When Ni_3/GaN(10-10) (clean surface) (lowest form found, unreacted with the surface) is calculated with rev-vdW-DF2 (remark: the same calculation in r2SCAN+rVV10 missed its lab check; the program warned about an electronic state), the binding energy per atom against free atoms (positive if bound) is 3.63 eV.
We ran DFT-r2SCAN on wurtzite GaN with Zn on 33.3% of the cation sites and Ta on 16.7% of the cation sites (stress-free, one quasi-random Ga24Zn16Ta8N48 cell, lowest unconstrained path found for polarization reversal in 48 formula units) (remark: not checked against measurements) and found that its switching barrier is 51.4 meV per formula unit.
When a C atom (in C8H10O2Ru; bonded to 2 H, C and Ru; one of 2 alike) of the adsorbed product of the step Ru(dmbd)(CO)3 → Ru(dmbd)(CO)2* + CO* (dmbd = 2,3-dimethylbutadiene) on bare Co(0001) slab (coverage 1.19 per nm²) is calculated with r²SCAN+rVV10 (remark: the product may have lower forms), the bond length C-H is 1.08 Å, the bond length C-C is 1.41 Å, the bond length C-Ru is 2.29 Å and the height above the adsorbate-free surface's top heavy atom is 3.4 Å.
When an O vacancy close to the interface between SiO2 and the underlying Si3N4 (0.2 Å into the amorphous Si3N4 from interface 1, at a site bonded to 2 Si) is calculated with DFT-HSE06 (remark: one site in one model; the defect moves or rebonds away from this site), the net spin moment (charge state +1) is 1 μB, the shortest distance across the vacancy, Si-Si (charge state +1) is 4.82 Å and the largest Hirshfeld spin of one atom, on Si (charge state +1) is 0.63 μB.
When the acid–base equilibrium [Ga(C2H7NO)(H2O)4]³⁺ ⇌ H⁺ + [Ga(C2H7NO)(OH)(H2O)3]²⁺ in aqueous medium (ligand, in any protonation state: ethanolamine) is calculated with ωB97M-V/SMD//B3LYP-D4 with 12 explicit outer waters plus a DLPNO-CCSD(T) correction found without them (remark: the same calculation in ωB97M-V/SMD missed its lab check; the method's mean absolute error on like measurements is 1.9 log units), the pKa at 25 °C is 2.5.
We ran r²SCAN+rVV10 on the etch step H(g) → H (on the site's own Si), with the surface's Ge-Si (the named bond) parted (the first reaction of H• near the Si-Ge back bond of (*Ge)(*Si)(*SiH)SiH; Ge in place of one of the site's Si neighbours) on (2×1) Si(100) with H on every dimer atom, one each (1.18 nm² cell) and found that its zero-point correction to the reaction energy (from the separated reactants to the product) is 0.20 eV.
When a Zn atom (bonded to 4 O; 2.36 Å from the defect) at an O vacancy holding one H (charge -1; as H on metal; the missing O was bonded to 3 Ga; nearest metals Ga at 1.4 Å, In at 2.1 Å, Zn at 2.4 Å, Ga at 3.3 Å and Ga at 3.4 Å) in amorphous InGaZnO_x (In/Ga/Zn molar ratio 1/3/2) is calculated with DFT-r2SCAN (remark: not checked against measurements; a learned potential made the glass; metals trap two of the electrons, and in HSE06 such forms are almost never as stable as charge +1; without the cell's charged background, about 0.2 eV higher per unit of positive charge; with the core hole its sign may differ), the initial-state Zn 1s binding-energy shift (relative to its element's mean in the defect-free film) is 0.12 eV and the initial-state Zn 1s binding-energy shift (relative to the same atom without the defect) is 0.07 eV.
When AlF3 adsorbed on Mo(110) is calculated with detailed balance with unit sticking on r²SCAN+rVV10//rev-vdW-DF2 (remark: the same calculation in rev-vdW-DF2 missed its lab check on binding energies), the log10 of the desorption rate constant in s⁻¹ (200 °C) is -7.3, the log10 of the desorption rate constant in s⁻¹ (300 °C) is -3.2 and the log10 of the desorption rate constant in s⁻¹ (400 °C) is -0.4.
When the gas-phase reaction Hf(NEt2)4 + H2S → Hf(NEt2)3(SH) + HNEt2 is calculated with transition-state theory on r²SCAN-D4//PBE0-D3(BJ) (remark: not checked against measurements; the barrier from the reactants' complex may be much higher), the log10 of the rate per molecule in s⁻¹ under 100 Pa of the co-reactant (200 °C) is 2.0, the log10 of the rate per molecule in s⁻¹ under 100 Pa of the co-reactant (300 °C) is 1.9 and the log10 of the rate per molecule in s⁻¹ under 100 Pa of the co-reactant (400 °C) is 1.8.
We ran transition-state theory on r²SCAN+rVV10 on the reaction O-H* + Ir(acac)3 → O-Ir(acac)2* + Hacac (Ir(acac)3 = tris(acetylacetonato)iridium) at a full inhibitor layer of (dimethylamino)trimethylsilane (bound by SiMe3(NMe2) + H* → SiC3H9* + C2H7N; 2.8 per nm²), less one molecule per cell, on amorphous SiO2 film surface with an areal OH density of 4.1/nm² (1.45 nm² cell, gas at 10 Pa) (remark: not checked against measurements; one patch of a glass that a learned potential made; the slab has a lower form; with estimated vibrations) and found that its Arrhenius activation energy of desorption of the gaseous product (250 °C) is 0.95 eV, its log10 of the prefactor of desorption of the gaseous product in s⁻¹ (250 °C) is 17.8 and its log10 of the rate constant of desorption of the gaseous product in s⁻¹ (250 °C) is 8.6.
When P/Mo3Si(110) adlayer system with atomic P on the Si termination (1.35 nm² cell) is calculated with rev-vdW-DF2, the work function (0.7 per nm²) is 4.84 eV, the mean Bader charge per adsorbate (0.7 per nm²) is -0.66 e, the work function (3.0 per nm²) is 5.17 eV, the mean Bader charge per adsorbate (3.0 per nm²) is -0.62 e, the work function (5.9 per nm²) is 5.10 eV and the mean Bader charge per adsorbate (5.9 per nm²) is -0.61 e.
When the fragmentation of an isolated Nb(OH)3 molecule into Nb(OH)2⁻ and OH upon electron attachment is calculated with r²SCAN-D4//ωB97X-D3(BJ) (remark: not checked against measurements; a ground state's spin is unsure), the thermochemical threshold energy at 0 K is 4.02 eV.
When the As interstitial in gallium phosphide is calculated with DFT-HSE06 (remark: a lower state may be missing; a charge may not be stable; the guest may have taken a host atom's site; this method missed its lab check), the transition level above valence band (+3/+1) is 0.10 eV and the transition level below conduction band (+3/+1) is 2.16 eV.
We ran ωB97X-D3(BJ) on gaseous AlH2(OSiH3) (name: dihydrido(siloxo)aluminium) and found that its Hirshfeld charge on the Al atom is 0.60 e, its Hirshfeld charge on each lone H on the central Al is -0.16 e and its Hirshfeld charge on the siloxo ligand is -0.29 e.
When the aqueous cleavage of the Si-H bond of Si(OH)2F-H by HF (3 further explicit waters, etchant at 1 mol/L, associative path) is calculated with ωB97M-V/C-PCM//B3LYP-D4 (remark: this method missed its lab check; the change with temperature is unreliable), the log10 of the Eyring rate per bond in s⁻¹ (80 °C, 1 mol/L of etchant) is 0.2.
We ran r²SCAN-D4//ωB97X-D3(BJ) on the reactant complex of the gas-phase ligand exchange Mo(CH2CHCH2)Cp(CO)2 + AlH3 → MoHCp(CO)2 + AlH2(CH2CHCH2) (singlet) (remark: not checked against measurements) and found that its enthalpy at 298 K relative to the separated reactants is -64.5 kJ/mol.